Computed values

Ag2InBSe4 (I-4), O_i
functional: the study of a defect (r2SCAN, against HSE06's band edges)
defect formation energy at mid-gap under the most favorable growth conditions: 2.66 eV
interstitial E_f at E_F = E_g/2 (elemental chemical potential): -1.34 eV